Calculated properties

ordered ZrSe1.5S0.5, 2D slab, in-plane strain: -1.5%, biaxial by MS2 => electron band mass 0.37 mₑ